Calculated properties

Formula  Space group  Method  Computed electronic band gap [eV]
CdMg2O8Zn5  No. 6  HSE06 hybrid DFT  2.4